Simulation summary

DFT-r2SCAN run on K₂LiSb (R3m) (remark: doubtful) finished: hole mass (harmonic mean over directions) = 0.472 m_e